First-principles data

When orthorhombic MoTiGe (space group Pmm2) is calculated with DFT-PBEsol, the E_f is -0.5 eV/atom. We ran MACE-MPA-0 (machine-learned potential) on monoclinic ordered K₀.₅Na₁.₅S₂O₅ (space group Pm) (remark: doubtful: it relaxed to a cell whose proportions differ from the given one's by over 8%) and found that its E_f is -1.7 eV/atom. When cubic Zn₃PdN (space group Pm3̄m) is calculated with DFT-HSE06, the E_f is 0.1 eV/atom. We ran PET-OMAD-S (machine-learned potential) on MgCd2S2Se (space group P1) and found that its E_f is -0.8 eV/atom. When cubic ZrSr₆O₈ (space group Fm3̄m) is calculated with DFT (LDA) (remark: doubtful: it includes the strain energy of another functional's geometry), the E_f is -3.3 eV/atom. When monoclinic Hf₅Te (space group C2/m) is calculated with DFT-r2SCAN, the E_f is -0.2 eV/atom. We ran PET-OMat-S (machine-learned potential) on Sr4GeS5 (space group I4) and found that its E_f is -1.8 eV/atom. We ran DFT-r2SCAN on rhombohedral GaIn₆P₇ (space group R3m) and found that its E_f is -0.4 eV/atom.